Computed values

At the HSE06 on r2SCAN+rVV10 geometries level, Ti-doped polar orthorhombic ZrO2 (Pca2₁) with Ti on 9.38% of cation sites (stress-free, one quasi-random Zr29Ti3O64 cell, uniform polarization reversal with the polar and spacer layers swapping roles) (remark: the band's highest image may be no saddle; another path to the same state is lower) shows a calculated energy gap (at the transition state) of 5.23 eV.
According to DFT (PBEsol), Ni on Si's site paired with one Si vacancy in Ni1 Si1 in Pnma, #62 (remark: not checked against measurements; its lowest form is Ni vacancy plus 2 × Ni on Si's site) has a pairing energy (energy released on pairing) for Ni vacancy and 2 × Ni on Si's site of 1.46 eV.
At the r2SCAN meta-GGA level, an O atom (bonded to 2 In and 2 Zn; 2.39 Å from the defect) at an O vacancy (charge 0; the missing O was bonded to 2 In, 1 Ga and 1 Zn; nearest metals Zn at 1.4 Å, In at 2.3 Å, In at 2.4 Å, Ga at 2.4 Å and Zn at 3.5 Å) in amorphous In-Ga-Zn-O (In:Ga:Zn = 2:1:1) (remark: such values missed their lab check; a learned potential made the glass; it may ionize in a larger cell) shows a ¹⁷O quadrupolar coupling constant C_Q of -2.39 MHz and an EFG asymmetry parameter η of 0.33.
According to r2SCAN+rVV10, a shorted capacitor of polar (Pca21) Hf0.5Zr0.5O2 (001) between RhAl(110) electrodes (8 cation planes thick, ordered alloy, CsCl-type RhAl strained to fit the film, abrupt single-domain model, polarization counted from cubic fluorite, planes counted from the interface that the polarization points away from) (remark: not checked against measurements) has an average atoms-in-molecules (AIM) charge per cation in cation layer 7 of 2.67 e and an average atoms-in-molecules (AIM) charge per cation in cation layer 8 of 2.41 e.
At the r2SCAN meta-GGA level, Ge-site-doped SiGe (F-43m) with 3.7×10²⁰ Ga atoms per cm³ (1.56% of that sublattice) (ordered alloy, periodic array of neutral dopants, at the undoped r2SCAN lattice) (remark: not checked against measurements) shows a spin–orbit coupling (SOC) contribution to the depth of EF below the valence band top for the pure host with rigid bands at the same hole density of 0.053 eV.
At the DFT (PBEsol) level, rutile TiO2 with 1 Zr for Ti in 8 formula units ((101) film clamped to the lattice of IrO2, space group P-1, the ideal rutile cell's axes, single domain at 0 K and fixed strain) (remark: the same calculation in r2SCAN+rVV10 missed its lab check; a very soft mode makes the permittivity uncertain normal to the film; for one orientation of the dopants; undoped rutile TiO2 comes out much too soft) shows an average static permittivity ⟨εs⟩ of 238, a static relative permittivity along the film normal of 436, a static k-value in the a direction of 216, a zero-frequency dielectric constant for E ∥ b of 134 and a static dielectric constant along c of 364.
At the ωB97M-V//r2SCAN+rVV10 level, the reaction O-SiH2(NEt2)* + H2O + H2O → O-SiH2(OH)* + HNEt2 + H2O (co-reactant's ligand exchange; following O-H* + SiH2(NEt2)2 → O-SiH2(NEt2)* + HNEt2; the grafted Si is bonded to one O of the surface) on α-cristobalite SiO2(101) terminated by 4.9 non-geminal single silanol groups per nm² (1.63 nm² cell) (remark: not checked against measurements) shows an energy of co-adsorbing both molecules ahead of reaction (negative when bound) of -1.02 eV, a reaction energy ΔE, separated reactants → separated products of -0.41 eV, a reaction energy from separated reactants to separated products, best site found of -0.47 eV, an E(adsorbed products) − E(separated reactants), before desorption of -1.13 eV and an E(both gaseous products desorbed) − E(both adsorbed) of 0.73 eV.
According to r2SCAN meta-GGA, an In atom (bonded to 6 O; 3.70 Å from the defect) at an O vacancy (charge +2; the missing O was bonded to 2 In and 2 Zn; nearest metals Zn at 1.9 Å, In at 2.2 Å, In at 2.3 Å, Zn at 2.6 Å and Ga at 3.2 Å) in amorphous In-Ga-Zn-O (In:Ga:Zn = 5:1:6) (remark: such values missed their lab check, which had only other elements; a learned potential made the glass) has an indium-115 quadrupolar coupling C_Q of -135 MHz and an EFG asymmetry parameter η of 0.71.
At the ωB97M-V//ωB97X-D3(BJ) level, the breakup of the free negative ion CFCl2I⁻ into CFCl2 and I⁻ fragments (remark: not checked against measurements) shows a dissociation energy D_0 of 0.46 eV.
At the optB88-vdW on rev-vdW-DF2 geometries level, an ordered monolayer of the sulfonic acid C8H18O3S (R-SO3H → RSO3* + ½ H2, R = octyl) on pristine (110) facet of Mo (4.09 molecules per nm², 2 per cell) (remark: not checked against measurements) shows a grafting energy per molecule from the vapour onto the ungrafted surface (favourable when negative) of -3.44 eV.
In the lab, Rh (fcc, Fm-3m) shows a work function of 4.8 eV (photoelectric). At the RPBE//rev-vdW-DF2 level, Rh(211) surface in Fm-3m, #225 (remark: not checked against measurements) shows a work function of 4.67 eV.
According to r2SCAN with HSE06 band edges, an interstitial carbon atom in α-quartz GeO2 (remark: a further charge may be stable; a lower state may be missing) has a highest stable charge q of 4 e and a lower limit of the stable charge states of 0.00 e.
At the PBEsol ΔSCF on r2SCAN+rVV10 geometries level, a C atom (bonded to 3 H and C; 4.0 Å above the adsorbate-free surface's top heavy atom) of intact adsorbed iPrOH on clean (110)-oriented NiAl surface (coverage 1.08 per nm²) (remark: not checked against measurements; the hole is probably overscreened in this small cell; a charge-transfer final state, so the main line may lie higher) shows a core-level C 1s binding-energy shift (relative to C bonded to 3 H and C in gaseous iPrOH, after adding the adsorbate-free surface's work function) of 0.16 eV.
According to ωB97M-V//ωB97X-D3(BJ), the gas-phase dissociative electron attachment e⁻ + Ni(CO)2(NCMe) → Ni(CO)(NCMe)⁻ + CO (NCMe: acetonitrile) (remark: not checked against measurements; the double hybrid and the other functionals disagree) has a thermochemical threshold Eth(0 K) of 0.88 eV.
According to optB88-vdW//rev-vdW-DF2, the reaction Ir(C2H4)2(Cp)* → Ir(C2H4)(Cp)* + C2H4* on Ir(211) (remark: this method puts whole depositions too far uphill) has a ΔEr (each adsorbed species calculated separately) of -1.82 eV.
According to ωB97M-V//r2SCAN+rVV10, dicarbonyl(methylcyclopentadienyl)(nitrosyl)molybdenum adsorbed on a-TiO2 (4.1 OH/nm²) (1.46 nm² cell) (remark: not checked against measurements; one patch of a glass that a learned potential made) has an E_ads of the molecule (negative = bound) of -1.14 eV.
According to HSE06+D3(BJ)//r2SCAN+rVV10, the clean m-HfO2(-111) surface with an adsorbed Co_4 cluster (lowest form found, unreacted with the surface) (remark: the same calculation in r2SCAN+rVV10 missed its lab check; rests on an intact structure that is metastable against reacting with the surface; the program warned about an electronic state) has a cluster binding energy per atom vs. separated adatoms on the surface (positive = bound) of 0.79 eV.
At the transition-state theory on r2SCAN+rVV10 level, the etch step (*Si)GeI3 + HF(g) → *SiH + GeI3F(g) (HF breaking the last Ge-Si back bond) on H-terminated Si(111) with one H per top-layer Si atom (1.15 nm² cell) (remark: this method missed its lab check on barriers) shows a log10 of the reaction rate per free site (s⁻¹) from the gas at 1 Torr and 25 °C of -29.5, a log10 of the reaction rate per free site (s⁻¹) from the gas at 1 Torr and 250 °C of -15.6, a log10 of the reaction rate per free site (s⁻¹) from the gas at 1 Torr and 600 °C of -8.1, a log10 of the kinetic constant in s⁻¹ for the adsorbed molecule passing over the barrier at 25 °C of -24.7, a log10 of the kinetic constant in s⁻¹ for the adsorbed molecule passing over the barrier at 250 °C of -9.2 and a log10 of the kinetic constant in s⁻¹ for the adsorbed molecule passing over the barrier at 600 °C of -0.9.
According to harmonic transition-state theory on r2SCAN+rVV10//rev-vdW-DF2, W(CH3)Br* dissociation to W(CH3)* + Br* at the (110) surface of tungsten (remark: the same calculation in rev-vdW-DF2 missed its lab check on barriers) has a log10(kf/s⁻¹) at 200 °C of 7.3, a log10(kf/s⁻¹) at 300 °C of 8.2, a log10(kf/s⁻¹) at 400 °C of 8.9 and a log10 of the backward rate constant in site⁻¹ s⁻¹ at 300 °C and unit coverages of 9.3.
At the HSE06-D3(BJ)//r2SCAN+rVV10 level, an inhibitor layer of pyridine (bound by pyridine → pyridine*) on wurtzite CoO(0001) with 5.7 bridging OH per nm² (a model of cobalt's native oxide) (1.40 nm² cell) (remark: r2SCAN+rVV10 missed its lab check on layers' densities and losses; this layer may not form) shows a saturated surface coverage, with filling stopped when sites run out or the energy gain per further molecule is more than 0.5 eV below that of the first of 2.8 molecules per nm².
At the ωB97M-V/SMD//B3LYP-D4 level, the second reaction intermediate for Si–N bond cleavage by HF in the silicon nitride cluster model Si(OH)3-N(SiH3)2 in aqueous solution (3 further explicit waters, etchant at 1 mol/L, associative path; at this point: adduct) shows a bond order (Wiberg) of the Si–N linkage to the departing fragment of 0.36, an intrinsic atomic orbital partial charge on the central silicon atom of 1.90 e, an IAO charge on the leaving N of -1.11 e and a Wiberg bond index of the newly formed Si–F bond of 0.52.
At the DFT-LDA level, polar orthorhombic ZrO2 (space group 29) with cation-site Sr at 3.12% and compensating O vacancies on 1.56% of the O sublattice ((111) film at +2% biaxial strain, one quasi-random Zr31SrO63 cell, single domain, axis 1 the long one and 3 along the polarization as counted from fluorite) (remark: not checked against measurements) shows an elastic constant C11 of 325 GPa, an elastic constant C22 of 362 GPa, an elastic constant C33 of 361 GPa, an elastic constant C23 of 120 GPa, an elastic constant C13 of 107 GPa and an elastic constant C12 of 132 GPa.
At the optB88-vdW//rev-vdW-DF2 level, the decomposition of adsorbed Al(CH3CH(CH2)CH3)Cl to surface-bound Al(CH3CH(CH2)CH3) and an adsorbed chlorine atom on the Al/Rh-terminated (110) surface of RhAl (remark: this method puts whole depositions too far uphill) shows a ΔEr (each adsorbed species calculated separately) of 0.05 eV.
According to harmonic transition-state theory on RPBE//rev-vdW-DF2, the reaction cyclo[CH2CH2CH2CHCHCH]* → chd* + H* on Si-terminated Mo5Si3(110) (chd: 1,3-cyclohexadiene) has a log10(kf/s⁻¹) at 200 °C of 6.4, a log10(kf/s⁻¹) at 300 °C of 7.5, a log10(kf/s⁻¹) at 400 °C of 8.3 and a log10 of the backward rate constant in site⁻¹ s⁻¹ at 300 °C and unit coverages of 4.7.